First-principles data

Q: What does PBEsol+DMFT give for a neutral missing Y atom in YFeC (space group P4$_{2}$/mmc) (supercell of 24 atoms)?
A: The largest long-lived d-shell local moment in the paramagnetic state is 1.833 Bohr magnetons and the maximum equal-time d-shell moment is 2.330 Bohr magnetons.

Q: What does PBEsol+DMFT give for Mo substituting for Cu in chalcopyrite CuGaSe2 (space group I-42d) (1 in 8)?
A: The largest long-lived d-shell local moment in the paramagnetic state is 0.936 Bohr magnetons and the maximum equal-time d-shell moment is 1.796 Bohr magnetons.

Q: What does PBEsol+DMFT give for a neutral Cr-on-Sc antisite in ScZnCrO4 (space group Imma) (28-atom cell)?
A: The largest long-lived d-shell local moment in the paramagnetic state is 2.921 Bohr magnetons and the maximum equal-time d-shell moment is 3.063 Bohr magnetons.

Task: estimate the PBEsol+DMFT result for Fe substituting for Co in CaCo2BP (space group I4mm) (1 in 10).
Answer: largest long-lived d-shell local moment in the paramagnetic state 0.146 Bohr magnetons and maximum equal-time d-shell moment 1.667 Bohr magnetons

Q: What does PBEsol+DMFT give for Li$_{2}$CrO$_{2}$F (space group P$\bar{3}$m1) (remark: not the ground state)?
A: The largest long-lived d-shell local moment in the paramagnetic state is 2.893 Bohr magnetons and the maximum equal-time d-shell moment is 3.038 Bohr magnetons.

Task: estimate the PBEsol+DMFT result for ScMn$_{3}$Ni$_{6}$Cu$_{6}$ (space group R3).
Answer: largest long-lived d-shell local moment in the paramagnetic state 3.663 Bohr magnetons and maximum equal-time d-shell moment 3.791 Bohr magnetons

Q: What does PBEsol+DMFT give for FeAu$_{5}$ (space group C2/m)?
A: The largest long-lived d-shell local moment in the paramagnetic state is 2.783 Bohr magnetons and the maximum equal-time d-shell moment is 2.877 Bohr magnetons.

Q: What does PBEsol+DMFT give for RbKMoCl$_{4}$Br$_{2}$ (space group C2)?
A: The largest long-lived d-shell local moment in the paramagnetic state is 1.864 Bohr magnetons and the maximum equal-time d-shell moment is 2.275 Bohr magnetons.